Within DFT (r2SCAN), a 180° domain wall of (010) orientation in ZrO2 in its polar orthorhombic Pca2_1 structure (Pbca-like wall, tetragonal pattern reversed, no shift of polar layers, Δa/a = 0%, Δb/b = -3%) (remark: not checked against measurements) is found to have a domain wall formation energy (DWE) of -51.4 mJ/m², a coherent domain-wall motion barrier per step, with O kept in its cation tetrahedron of 516.1 mJ/m² and a change in polarization across the wall, with oxygen staying in its cation tetrahedron of 116.6 μC/cm².